Simulation summary

crystal & space group & theory & second-order elastic constant C$_{11}$ [GPa] & second-order elastic constant C$_{12}$ [GPa] & second-order elastic constant C$_{13}$ [GPa] & second-order elastic constant C$_{22}$ [GPa] & second-order elastic constant C$_{23}$ [GPa] & second-order elastic constant C$_{33}$ [GPa] \\
\hline
C$_{2}$H$_{6}$N$_{4}$S & P$\bar{1}$, no. 2 & r2SCAN+rVV10 & 13.9 & 9.3 & 10.0 & 26.9 & 15.8 & 30.6 \\